DFT results

Calculations on a two-dimensional crystal of ordered InSe0.5S0.5 in Pmn21, #31 (1L) with rVV10 yield a CBM depth below vacuum of 4.83 eV.
Calculations on the V_Zr⁰ defect in a sheet of ZrSnS4 (supercell of 36 atoms) with PBEsol (remark: doubtful) yield a CBM depth below vacuum of 5.12 eV.
With r2SCAN+rVV10, we obtain for the (010) surface of K5AuCl4 in C2/m (6.7 Å film) a CBM depth below vacuum of 1.25 eV.
With HSE06, we obtain for CaSn2Te3(11-20) in P-3m1, #164 (8.9 Å thick) a CBM depth below vacuum of 3.17 eV.
With LDA, we obtain for CsICl6(11-20) in R-3m, #166 (5.0 Å thick) a CBM depth below vacuum of 5.86 eV.
Calculations on BaAg2SiSe2Te2(110) in Fmm2, #42 (14.5 Å thick) with HSE06 yield a CBM depth below vacuum of 3.62 eV.
With HISS, we obtain for the (110) surface of Rb2PdF3Cl in Amm2 (5.3 Å film) a CBM depth below vacuum of 2.07 eV.
Calculations on the (101) surface of NaAlH4 in I41/a (9.0 Å film) with HISS yield a CBM depth below vacuum of 0.86 eV.
Calculations on the (100) surface of Sr5Se4Te in I4/m (9.9 Å film) with PBEsol+D3(BJ) yield a CBM depth below vacuum of 1.85 eV.
With MS-B86bl, we obtain for the (001) surface of SrZrO3 in C2/c (11.1 Å film) a CBM depth below vacuum of 1.50 eV.
With HSEsol, we obtain for GeSc2Te4(100) in I-4m2, #119 (11.6 Å thick) a CBM depth below vacuum of 4.03 eV.
With MS0, we obtain for SrCrMn2F8(100) in Cmmm, #65 (10.5 Å thick) (remark: not the ground state) a CBM depth below vacuum of 3.07 eV.
Calculations on AgCdGaTe3(010) in Cm, #8 (6.7 Å thick) with r2SCAN+D3(BJ) yield a CBM depth below vacuum of 3.90 eV.
With AM05, we obtain for Cd substituting for Zn in a sheet of SnZnSSe (1 in 9) (remark: doubtful) a CBM depth below vacuum of 3.86 eV.
With HISS, we obtain for HgZn2SSe2(010) in Imm2, #44 (8.1 Å thick) a CBM depth below vacuum of 3.94 eV.
Calculations on a two-dimensional crystal of PH4Br in P4/nmm, #129 (3L) with TASK yield a CBM depth below vacuum of 2.60 eV.
Calculations on CsTiSeS2(110) in P-1, #2 (13.7 Å thick) with LDA yield a CBM depth below vacuum of 3.91 eV.
Calculations on InGa2As2Sb(010) in Cm, #8 (6.3 Å thick) with PBEsol yield a CBM depth below vacuum of 4.69 eV.
With r2SCAN, we obtain for Mg2Cd2S3Te(11-20) in P3m1, #156 (4.2 Å thick) a CBM depth below vacuum of 3.15 eV.
Calculations on Ti2SnO6(10-10) in P-31m, #162 (13.0 Å thick) with r2SCAN+D3(BJ)-ATM yield a CBM depth below vacuum of 4.69 eV.
With TASK, we obtain for BeCdO2(110) in I-42d, #122 (6.5 Å thick) a CBM depth below vacuum of 2.67 eV.
Calculations on a two-dimensional crystal of Ca2CdI6 in P-31m, #162 (1L) with rVV10 yield a CBM depth below vacuum of 4.01 eV.
Calculations on a two-dimensional crystal of NpO2F2 in R-3m, #166 (3L) with HSE06+D3(BJ) yield a CBM depth below vacuum of 6.06 eV.
Calculations on CsYbS2(11-20) in R-3m, #166 (5.9 Å thick) with r2SCAN (remark: 4f levels left out) yield a CBM depth below vacuum of 1.80 eV.